Q: What does r2SCAN+rVV10 on rescaled r2SCAN geometries give for interstitial F in MoC (space group P-6m2) (another low site, F takes a site of C and pushes that atom out, F next to 6 Mo and 3 C, host C displaced off the lattice sites, 0.43 Å from the nearest ideal C site) (remark: not checked against measurements)?
A: The energy relative to the most stable r2SCAN site (F with 3 Mo and 6 C neighbors) excluding zero-point energy is 0.12 eV.

Task: estimate the r2SCAN meta-GGA result for the Ti-Ti pair (Ti on Al's site) in RuAl (space group Pm-3m) (CsCl type structure, 108-site supercell, 5.20 Å apart, on lattice sites 5.17 Å apart, sharing 1 host neighbour).
Answer: relaxation volume change ΔV_rel on pairing 0.0 Å³, largest shift in position of any host atom 0.02 Å, Bader charge on Ti 1.46 e, minimum Ti-Ru distance 2.59 Å and displacement of Ti from the ideal lattice site 0.02 Å

Task: estimate the r2SCAN meta-GGA result for a Ga atom (bonded to 5 O; 3.27 Å from the defect) at an O vacancy holding one H (charge +1; as H on metal; the missing O was bonded to 1 Ga and 3 Zn; nearest metals Zn at 2.0 Å, Zn at 2.0 Å, Ga at 2.1 Å, Zn at 2.1 Å and Ga at 3.2 Å) in amorphous Ga-Zn oxide (Ga:Zn = 1:1) (remark: such values missed their lab check; a learned potential made the glass).
Answer: ⁷¹Ga NMR quadrupolar coupling parameter C_Q -24.1 MHz and asymmetry parameter of the nuclear quadrupole interaction 0.28

Task: estimate the HSE06 on r2SCAN geometries result for an In atom (bonded to 6 O at 2.14 to 2.28 Å) in amorphous In-Zn mixed oxide with a molar In-to-Zn ratio of 1:1 (non-defective cell, melt-quench realization 7) (remark: such values missed their lab check, which had only other elements; a learned potential made the glass).
Answer: nuclear quadrupole interaction constant C_Q(¹¹⁵In) 131 MHz

Q: What does RPBE//rev-vdW-DF2 give for the reaction MoO2(acac)2* → MoO2(CH3C(O)CHC(CH2)O)(acac)* + H* on Mo(321) precovered with 1.2 acac per nm² (1.67 nm² cell, acac: acetylacetonate)?
A: The activation energy (Ea) relative to the adsorbed reactant state is 0.20 eV and the ETS relative to the gas-phase reactant is -2.03 eV.

Q: What does DD-r2SCAN give for interstitial H in Cu2O (space group Pn-3m) (net spin 1 μB at charge 0 and 0 μB at charge -1, in a metastable form at charge -1) (remark: such barriers missed their lab check, and real ones can be far lower)?
A: The Eb,n (classical, CC diagram, q = 0 before capture) is 0.16 eV and the Marcus-theory energy barrier to electron capture, initial charge 0 is 0.11 eV.

Q: What does rev-vdW-DF2 with spin-orbit coupling give for a bilayer of α-In2Se3-type Al2Se3 (fourfold side down) in AbBcA CaAbC stacking (stacking written from the bottom layer up, anion sites capitalized) (remark: not checked against measurements; rough, as the gap is nearly or fully closed)?
A: The valence band edge Ev at the zone centre relative to the vacuum above the top surface is -6.570 eV, the layer-projected weight of the valence band maximum (VBM) on layer 1 from the bottom is 0.00 %, the layer-projected weight of the valence band maximum (VBM) on layer 2 from the bottom is 100 %, the conduction band minimum at M relative to the top vacuum level is -6.517 eV, the layer-projected weight of the conduction band minimum (CBM) on layer 1 from the bottom is 99 % and the layer-projected weight of the conduction band minimum (CBM) on layer 2 from the bottom is 1 %.

Q: What does optB86b-vdW on r2SCAN geometries give for Y migration by the vacancy mechanism in RhAl (space group Pm-3m) (on Al's site, paired with a vacancy of Al) (remark: the same calculation in r2SCAN missed its lab check; an upper bound)?
A: The Q at fixed vacancy concentration is 1.74 eV.

Task: estimate the HSE06 hybrid DFT result for oxygen vacancy near the a-La2O3/a-SiO2 interface (at a depth of 2.9 Å in amorphous La2O3 from interface 2, 4-fold coordinated by La) (remark: one site in one model; the carrier is trapped on other atoms nearby; this method missed its lab check).
Answer: isotropic HFCC (139La) of the atom with the largest spin population, charge state +1 402.0 MHz

Task: estimate the r2SCAN+rVV10 result for an Al atom (bonded to 3 C, and to 2 Ge of the surface) of intact adsorbed AlMe3 on Ge(100)-p(2×2) (clean, buckled dimers) (adsorbate coverage of 0.78 per nm²) (remark: at best metastable, as a reacted form is lower).
Answer: shortest Al-C bond distance 1.95 Å, max. Al-C bond distance 2.29 Å, minimum Al–Ge bond distance to the substrate 2.69 Å, d_max(Al–Ge) to the surface 2.70 Å and height above the topmost non-hydrogen atom of the adsorbate-free surface 1.0 Å

Q: What does ωB97M-V/SMD//B3LYP-D4 give for the aqueous cleavage of the Ge-Ge bond of GeH3-GeH3 (a cluster model of germanium) by NH2O⁻ (3 further explicit waters, etchant at 1 mol/L, direct path with no adduct) (remark: this method missed its lab check; the change with temperature is unreliable; ωB97M-V's barriers for Ge and SiGe are far above those from measured etch rates)?
A: The overall free-energy barrier ΔG‡ (80 °C, largest climb from the reactants or any earlier minimum) is 122.7 kJ/mol and the log₁₀(k_TST/s⁻¹) per bond (80 °C, [etchant] = 1 M) is -5.3.

Task: estimate the r2SCAN meta-GGA result for Zn-on-Si substitutional defect near the amorphous SiO2/amorphous InGaZnO4 heterointerface (at a depth of 1.0 Å in amorphous SiO2 from interface 1, 4-fold coordinated by O) (remark: one site in one model; a metastable level in HSE06; not converged with the cell's size; the same calculation in HSE06 missed its lab check).
Answer: defect level (0/-1) above EV of a-InGaZnO4 0.22 eV and defect level (-1/-2) above EV of a-InGaZnO4 0.54 eV

Q: What does transition-state theory on RPBE with PBEsol's prefactor give for a lone Ru adatom at a square-microfaceted A step on Pd(111) (remark: the same calculation in r2SCAN+rVV10 missed its lab check on barriers; the adatom is metastable, as it's lower once it enters or rearranges the surface; the slab's magnetism may be an artefact)?
A: The terrace diffusion hop rate per path at 25 °C is 9e+10 s⁻¹.

Q: What does PBEsol on r2SCAN geometries give for substitutional In on the Zr site in amorphous ZrB2 (sample mean, one value per site) (remark: not checked against measurements; a learned potential made the glass; sites were chosen for an easy hop of the host's atom)?
A: The binding energy of the solute–V_Zr pair at neighbouring sites (positive = bound) is 0.31 eV.

Q: What does RPBE give for the Cu_Ni substitutional defect at the (111) twin boundary of MnP-type NiSi (solute coverage 0.88 atoms/nm²) (remark: not checked against measurements)?
A: The E_seg (best site, relative to the matching site in bulk NiSi, negative if bound) is -0.49 eV.

Task: estimate the CCSD(T) with a fixed core hole on r2SCAN+rVV10 geometries result for a Cl atom (bonded to Al; one of 2 alike) of gaseous dichloro(methyl)aluminium (AlMeCl2) (free molecule) (remark: its lab check passed, but lacked some of these elements).
Answer: Cl 2p3/2 core-level shift (CLS) from the line of Cl bound to H in gas-phase HCl -1.43 eV

Q: What does r2SCAN meta-GGA give for O diffusion along the Σ5 (310)[001] symmetric tilt grain boundary in fcc Ag (remark: this method missed its lab check)?
A: The solute segregation energy from the preferred site in bulk silver (negative for binding) is -0.70 eV.

Task: estimate the r2SCAN+rVV10//rev-vdW-DF2 result for (CH3)3CNH adsorbed on the Al-terminated Al3Ta(110) surface precovered with 17.2 Al atoms/nm² (1.4 nm² surface supercell) (remark: the same calculation in rev-vdW-DF2 missed its lab check on clean surfaces).
Answer: energy of formation from CH4(g), NH3(g) and H2(g) 1.38 eV and adsorption energy penalty vs. the clean surface (positive = weaker binding) -0.18 eV

Task: estimate the rev-vdW-DF2 result for H in place of one Cu atom 3.6 Å below the Cu(100) surface (H sits at the side of the vacancy, whose formation is included).
Answer: Δz of H from the topmost clean-surface atoms (positive outward) -3.55 Å, off-center displacement of H 1.70 Å, nearest-neighbor H–Cu distance 1.81 Å, Bader charge on H -0.20 e and maximal displacement magnitude among host atoms 0.04 Å

Task: estimate the harmonic transition-state theory on r2SCAN+rVV10//rev-vdW-DF2 result for the step from cyclo[CCHCH2CH2CHCHCH2CH]* and O* (initial state) to cyclo[CCH2CH2CHCCHCH2CH]* and OH* (final state) on the Pt(111) facet (remark: the same calculation in rev-vdW-DF2 missed its lab check on barriers).
Answer: log10 of the forward rate constant in site⁻¹ s⁻¹ at 200 °C and unit coverages -0.6, log10 of the forward rate constant in site⁻¹ s⁻¹ at 300 °C and unit coverages 1.7, log10 of the forward rate constant in site⁻¹ s⁻¹ at 400 °C and unit coverages 3.4 and 300 °C reverse rate constant per site at unit coverages, log10(k/s⁻¹) -0.2

Task: estimate the DD-r2SCAN result for a complex of F at the O position and Hf at the Y position in bixbyite Y2O3 (lowest-energy configuration for each charge state) (remark: the pair may not be bound; not checked against measurements).
Answer: relaxation volume in charge state +2 with the Fermi level at the valence band maximum -5.4 Å³, relaxation volume ΔV_rel of the +2 charge state, Fermi energy at the conduction band edge 4.0 Å³, (dE_f/dε_∥)_min over orientations, (001) biaxial strain, tension positive, q = +2, EF = E_VBM 42 meV/%, biaxial strain coefficient of the defect formation energy ((001) plane, tensile positive), highest value over all orientations, charge state +2, Fermi energy at the valence-band edge 62 meV/%, dE_f/dε for uniaxial stress ∥ [110] (ε > 0 in tension, q = +2, EF = E_VBM, min. over orientations) 10 meV/% and formation energy change per unit tensile strain under [110] uniaxial stress, highest value over orientations, q = +2, EF at the valence band maximum 25 meV/%

Q: What does LAK with a full core hole on r2SCAN geometries give for an O atom (neighbours Zn at 1.95 Å (which has 4 O), Zn at 1.98 Å (4 O), Zn at 2.01 Å (4 O), Zn at 2.02 Å (3 O); 3.26 Å from the defect) at an O vacancy (charge 0; the missing O was bonded to 4 Zn; nearest metals Zn at 1.5 Å, Zn at 1.6 Å, Zn at 1.9 Å, Zn at 2.2 Å and Zn at 3.1 Å) in amorphous Ga-Zn mixed oxide with a molar Ga-to-Zn ratio of 1:2 (spectral broadening 1 eV, measured ZnO peak used as the energy calibration standard) (remark: such values missed their lab check; a learned potential made the glass)?
A: The O K-edge absorption onset at a cross section of 0.25 Mb is 531.79 eV, the E_centroid (O K-edge XAS, 528–548 eV) is 538.36 eV, the O K-edge NEXAFS peak position (1st of 2) is 534.9 eV and the O K-edge NEXAFS peak energy (2nd peak out of 2) is 542.7 eV.

Task: estimate the PBEsol on HSE06 geometries result for a complex of substitutional Ga and Mn in an interstitial position in Si (charge +1, spin 5/2, about C3v symmetry, nucleus: Mn with 1 Ga at 2.47 Å and 9 Si at 2.52 to 2.82 Å, part of the defect and with the most spin) (remark: not checked against measurements).
Answer: nuclear quadrupole coupling constant of ⁵⁵Mn -13.2 MHz

Task: estimate the RPBE on rescaled rev-vdW-DF2 geometries result for the Si-terminated C49-TiSi2(021) surface with one Si atom 5.4 Å below it replaced by Ag (lattice constants in the order a < c < b) (remark: the same calculation in rev-vdW-DF2 missed its lab check on pure metals; the real surface would probably be partly covered by its own adatoms).
Answer: substitution energy of Ag for Si relative to bulk Ag and bulk Si 1.68 eV